DFT-PBE gives Cl_{O} (4-fold site) in orthorhombic HfZr2TiO8 in Fmm2 (1 in every 16 substituted) (remark: doubtful: it includes the strain energy of another functional's geometry) a substitution energy E_sub of 4.0 eV.
PET-MAD-S 1.6 (machine-learned potential) predicts that Ga_{Al} in orthorhombic Al2Cu in Immm (1 in every 18 substituted) has a substitution energy E_sub of 0.1 eV.
DFT-PBEsol predicts that Ta_{Nb} in trigonal Hf2Zr3NbN6 in P3m1 (1 in every 4 substituted) has a substitution energy E_sub of 0.0 eV.
PET-OMat-S (machine-learned potential) gives Bi_{Hf} (4-fold site) in tetragonal Hf3N4 (trihafnium tetranitride) in I41/amd (1 in every 12 substituted) a substitution energy E_sub of 6.1 eV.
PET-OMat-S (machine-learned potential) gives As substituting for Si (next to 1 Mo, 5 Si and 4 W) in W2MoSi6 in Immm (1 in 18) a substitution energy E_sub of 1.1 eV.
AM05 predicts that Nb_{Ti} in cubic Ba2ZrTiO6 in Fm-3m (1 in every 4 substituted) (remark: doubtful: it includes the strain energy of another functional's geometry) has a substitution energy E_sub of 1.7 eV.
DFT-PBEsol predicts that N_{Ge} in monoclinic ordered Ge0.125Si0.875 in Pm (1 in every 4 substituted) has a substitution energy E_sub of 0.6 eV.
PET-OMat-S (machine-learned potential) predicts that S substituting for Br in RbSn2AsBr2 in P-6m2 (1 in 8) has a substitution energy E_sub of 0.9 eV.
DFT-r2SCAN predicts that Si_{As} (8-fold site) in tetragonal RbZn4As3 in P4/mmm (1 in every 12 substituted) (remark: doubtful) has a substitution energy E_sub of 1.0 eV.
DFT-PBE gives O_{N} (site 1 of 4) in α-trisilicon tetranitride (1 in every 16 substituted) a substitution energy E_sub of 0.9 eV.
PET-OMat-S (machine-learned potential) predicts that Ni_{Co} in C15 TaCo2 (1 in every 16 substituted) has a substitution energy E_sub of 0.0 eV.
PET-OMAD-S (machine-learned potential) predicts that Ga_{Al} in rhombohedral ordered Sc0.5Al0.5N in R-3m (1 in every 7 substituted) has a substitution energy E_sub of 2.3 eV.
PET-OMat-S (machine-learned potential) predicts that Sc substituting for Hf in rock-salt HfN in Fm-3m (1 in 27) has a substitution energy E_sub of -0.8 eV.
DFT-r2SCAN gives F_{O} in rutile titania (-1.2% (001) epitaxial strain, dopant fraction 1/16) (remark: doubtful: it includes the strain energy of another functional's geometry) a substitution energy E_sub of -0.4 eV.
PBE+D3 gives Bi_{Te} in tellurium-I (1 in every 27 substituted) (remark: doubtful: it includes the strain energy of another functional's geometry) a substitution energy E_sub of -0.2 eV.
DFT-PBE predicts that Ge_{Ga} in hexagonal In2GaAlO6 in P-6m2 (1 in every 4 substituted) (remark: doubtful: it includes the strain energy of another functional's geometry) has a substitution energy E_sub of 1.8 eV.
DFT-PBEsol predicts that Sn substituting for Ga in zinc-blende GaN in F-43m (1 in 16) (remark: doubtful) has a substitution energy E_sub of 2.8 eV.
PBE+D3(BJ) predicts that Ge_{Ga} in beta-gallium(II) selenide in P63/mmc (-0.8% (0001) epitaxial strain, dopant fraction 1/16) has a substitution energy E_sub of 1.6 eV.
BLYP predicts that Pb substituting for Ca in Ca2BiNbO6 in Amm2 (1 in 8) (remark: doubtful: it includes the strain energy of another functional's geometry) has a substitution energy E_sub of 4.2 eV.
DFT (LDA) predicts that As_{Ge} (site 4 of 9) in rhombohedral ordered Ge0.9Si0.1 in R3m (1 in every 36 substituted) (remark: doubtful) has a substitution energy E_sub of 0.4 eV.
DFT-r2SCAN predicts that C_{N} (next to 1 Al and 3 In) in rhombohedral ordered In0.5Al0.5N in R3m (1 in every 14 substituted) has a substitution energy E_sub of 3.8 eV.
PET-MAD-S 1.6 (machine-learned potential) predicts that N_{C} (3-fold site) in hexagonal TiAl3C3 in P63/mmc (1 in every 18 substituted) has a substitution energy E_sub of -1.3 eV.
PET-OMat-S (machine-learned potential) predicts that Ga_{Mn} in tetragonal MnS (manganese monosulfide) in I-4m2 (1 in every 16 substituted) (remark: doubtful) has a substitution energy E_sub of -0.2 eV.
PBEsol+D3(BJ) predicts that N_{O} in CaCl2-type germanium oxide (-1% (100) epitaxial strain, dopant fraction 1/16) (remark: doubtful: it includes the strain energy of another functional's geometry) has a substitution energy E_sub of 4.3 eV.
DFT-PBEsol gives O_{N} (site 2 of 4) in trigonal TaMoN2 in P3m1 (1 in every 16 substituted) a substitution energy E_sub of -0.4 eV.
PBE+D3 gives Cd_{In} in orthorhombic In2Ga4P3Sb3 in Pmm2 (1 in every 4 substituted) (remark: doubtful: it includes the strain energy of another functional's geometry) a substitution energy E_sub of 0.0 eV.
DFT-PBEsol predicts that Pt_{Ni} in cubic NiTi2 in Fm-3m (1 in every 8 substituted) has a substitution energy E_sub of -1.3 eV.
DFT-PBEsol gives Ga_{Si} (site 1 of 2) in monoclinic ordered Ge1.5Si1.5N4 in C2 (1 in every 6 substituted) a substitution energy E_sub of 2.8 eV.
revPBE predicts that Zn substituting for B in In2BAs3 in P3m1 (under +3% of biaxial strain in the (0001) plane (on the ordered crystal's own axes), 1 in 4) (remark: doubtful: it includes the strain energy of another functional's geometry) has a substitution energy E_sub of -2.4 eV.
DFT (LDA) predicts that P_{Si} (site 1 of 8) in trigonal GeSi2 in P3m1 (1 in every 32 substituted) has a substitution energy E_sub of 0.3 eV.
PBEsol+D3(BJ) gives Hg_{Ga} (site 3 of 5) in trigonal Ga5AlP4As2 in P3m1 (1 in every 15 substituted) (remark: doubtful: it includes the strain energy of another functional's geometry) a substitution energy E_sub of 1.3 eV.
SevenNet-0 (machine-learned potential) gives O_{N} (next to 2 In and 4 Sc) in orthorhombic ordered Sc0.75In0.25N in Cmmm (1 in every 16 substituted) a substitution energy E_sub of -2.6 eV.